Al2S3 (Cc, #9) | GGA-PBEsol | ρ 2.343 g/cm3 | average nearest-neighbor distance 2.226 Å | a-axis lattice constant 11.17 Å | lattice constant b 6.409 Å | lattice parameter c 6.980 Å | β (conventional cell) 121.6 degrees [experiment: Al2S3 (wurtzite): density = 2550 kg/m³, or 2.55 g/cm³]